Formula & System & Method & Remark & Barrier height referenced to the adsorbed state [eV] & Apparent barrier referenced to separated reactants [eV] & Reverse barrier from the adsorbed products [eV] & Overall activation energy, largest rise from any state to a later one, with desorption included [eV] \\
\hline
α-cristobalite SiO2(101) surface with a single-silanol density of 4.9 nm⁻² & reaction O-VOCl2* + NH3 → O-VOCl(NH2)* + HCl (co-reactant's ligand exchange; following O-H* + VOCl3 → O-VOCl2* + HCl; the grafted V is bonded to one O of the surface), surface supercell of 1.63 nm² & ωB97M-V//r2SCAN+rVV10 & r2SCAN+rVV10 missed its lab check on barriers & 1.28 & 0.42 & 0.39 & 1.32 \\